Task: estimate the ωB97M-V//ωB97X-D3(BJ) result for gaseous YBr2 (name: yttrium dibromide).
Answer: Y 5s contribution to the orbital from which the electron is removed in vertical ionisation 60 %, Y 4d contribution to the orbital from which the electron is removed in vertical ionisation 24 %, proportion of the orbital vacated on vertical ionisation lying outside the occupied shells of the free atoms 14 % and root-mean-square radius of the orbital emptied on vertical ionisation 1.9 angstrom

Task: estimate the r2SCAN+rVV10 result for the reaction PH2* → PH* + H* (decomposition of an adsorbed fragment; the group's H moves to a surface Ge atom that is two bonds from its site, and its P atom bonds to a surface Ge atom that is two bonds from its site) at the two atoms of one dimer (Ge-PH2 and Ge-H) on otherwise clean Ge(001)-2×1 with an in-plane strain of −1.5% (2.48 nm² simulation cell) (remark: its electronic state is in doubt).
Answer: TS distance between the H and Ge atoms that become bonded 1.63 angstrom, TS distance between the P and Ge atoms that become bonded 5.14 angstrom, R(P-H) in the transition-state geometry, bond broken 2.22 angstrom and lower bound on ν‡ (imaginary mode, absolute value) 573 cm-1

Q: What does ωB97M-V//r2SCAN+rVV10 give for clean p(2×2) Si(100) with tilted (buckled) surface dimers and adsorbed HfCl₄ (not dissociated, surface concentration 0.85E14 cm-2) (remark: the same calculation in r2SCAN+rVV10 missed its lab check; at best metastable, as a reacted form is lower in r2SCAN+rVV10)?
A: The E_ads (negative for stable adsorption) is -1.80 eV.

Task: estimate the r²SCAN result for nitrogen displaced off-center from the vanadium lattice site in VSi₂ (space group P6₂22) (remark: not checked against measurements).
Answer: formation energy relative to the most stable N site in the extreme V-rich limit, where a native defect has zero formation energy 2.83 eV, formation energy relative to the most stable N site in the extreme Si-rich limit, where a native defect has zero formation energy 0.00 eV and E_f − E_f,min for N sites at mid-range chemical potentials 1.08 eV

Task: estimate the RPBE on rescaled r2SCAN geometries result for C bound to the Ni vacancy in Al₃Ni₂ (space group P3̄m1) (C neighboring 4 Al, incl. Ni vacancy formation, μ_C from CH₄ with H₂ as product, μ_Ni from pure Ni) (remark: not checked against measurements).
Answer: solution energy without ZPE correction 5.14 eV and ZPE-corrected solution energy (ZPE from r2SCAN) 4.56 eV

Task: estimate the RPBE ΔSCF on r2SCAN+rVV10 geometries result for an O atom (bonded to N) of intact adsorbed NO on H-covered Ru(0001) (θ = 1 ML, fcc sites) (areal coverage of 0.99 per square nanometer) (remark: not checked against measurements; a bond of the surface opens).
Answer: oxygen 1s core-electron binding energy shift (ΔCEBE) from O bonded to 2 H in gaseous H₂O, after addition of the work function of the surface without adsorbate -4.53 eV

Task: estimate the LAK ΔSCF on r2SCAN geometries result for an O atom (bonded to 3 W at 2.06 to 2.23 Å and 1 Hf at 2.06 Å; 1.2 Å outside the electrode's outer plane) in a stack of W(110)/m-HfO₂(010)/W(110) (+5.6 O/nm²) (remark: atoms' shifts narrowly missed their lab check; one small model of the interface; the shift's zero is unsure by a few tenths of an eV).
Answer: ΔBE(O 1s) vs. the mean in monoclinic HfO₂(010) at 3–5.5 Å from the metal 0.26 eV

Task: estimate the rev-vdW-DF2 result for NCO* on Cu(111).
Answer: Bader charge on the adsorbate (net) -0.58 e, work function shift on adsorption at 1 adsorbate per 0.9 nm² 0.29 eV and top harmonic vibrational frequency of the adsorbed species 2206 cm-1

Task: estimate the r2SCAN molecular dynamics result for the recoil ejection of HfF from the surface of amorphous HfO2 with 6.7 OH per nm², then modified (OH replaced by F: 0.8 per nm²) (kick along the outward normal to the group HfF as a whole, which has 6 Hf-O bonds to the surface and whose Hf lies 1.67 Å below the highest atom, 1.19 nm² cell at 0 K, one trajectory after a recoil of 15.4 eV) (remark: may be off, as the trajectory didn't conserve energy well; the fragment may still share charge with the slab where its flight was stopped; a learned potential made the glass).
Answer: net rise of the HfF over the first 137.63 fs 3.50 angstrom, net rise of the HfF over the first 170.62 fs 4.00 angstrom, net rise of the HfF over the first 200.13 fs 4.51 angstrom, net rise of the HfF over the first 228.26 fs 5.02 angstrom and net rise of the HfF over the first 258.12 fs 5.50 angstrom

Q: What does transition-state theory on r2SCAN+rVV10 give for bis(ethylbenzene)molybdenum adsorbed on a-Al₂O₃ with a surface OH coverage of 7.2 per nm² (2.22 nm² periodic slab model) (remark: not checked against measurements; one patch of a glass that a learned potential made; the slab has a lower form)?
A: The Arrhenius activation energy of molecular desorption at 250 °C is 1.02 eV, the log10 of the pre-exponential factor for molecular desorption in s⁻¹ at 250 °C is 18.2, the log10 of the molecular desorption rate constant in s⁻¹ at 150 °C is 6.0, the log10 of the molecular desorption rate constant in s⁻¹ at 250 °C is 8.3, the log10 of the molecular desorption rate constant in s⁻¹ at 350 °C is 9.9 and the log10 of the molecular desorption rate constant in s⁻¹ at 450 °C is 11.0.

Task: estimate the PBE0-D3(BJ)/SMD//B3LYP-D4 result for combined attack by HF(aq) and H₃O⁺(aq) on the SiON model cluster Si(OSiH₃)₂(NH₂)-OSiH₃ with rupture of the Si–O bond (3 additional explicit water molecules, 1 M preassociated etchant, associative pathway) (remark: this method missed its lab check).
Answer: G(reactant complex) − G(separated reactants) at 25 °C -8.2 kJ/mol, free energy of TS1 with respect to the isolated reactants at 25 °C (Si–F formation with 2 H transfers) 7.9 kJ/mol, free energy of intermediate 1 (adduct) at 25 °C with respect to the separated reactants -36.1 kJ/mol, free energy of the second transition state (formation of the Si–O bond) relative to the isolated reactants at 25 °C 6.9 kJ/mol, second-intermediate free energy referenced to the free reactants (adduct, 25 °C) -4.7 kJ/mol and Gibbs free energy of the third intermediate (adduct) relative to the separated reactants at 25 °C -11.0 kJ/mol

Q: What does one-shot HSE06 on r2SCAN+rVV10 orbitals and geometries give for a free-standing (001) film of 6 cation layers cut from monoclinic (P21/c) Hf0.5Zr0.5O2 (Hf and Zr in alternate planes, with 1 × (3 O replaced by 2 N) on each face per 27 Å² cell) (remark: this method missed its lab check; the k-mesh can miss a band edge)?
A: The IP (bulk VBM, higher-vacuum-level side) is 8.76 eV and the ionisation energy from the bulk band edge (face with the lower vacuum level) is 8.68 eV.